Simulation summary

Calculations on brucite-type H2CdO2 (-0.8% biaxial strain in the (0001) plane) with GW (G₀W₀@PBE) yield a calculated lowest direct bandgap of 3.798 eV.

Calculations on a 2D slab of Se1 Te1 Zr1 with hybrid DFT (HSE06) yield a calculated lowest direct bandgap of 1.375 eV.

With DFT-PBEsol, we obtain for C3 Si2 Ti1 (P3m1, trigonal) a calculated lowest direct bandgap of 1.238 eV.

With DFT (LDA), we obtain for Al2 N1 P1 (Pmn2_1, orthorhombic) a calculated lowest direct bandgap of 0.212 eV.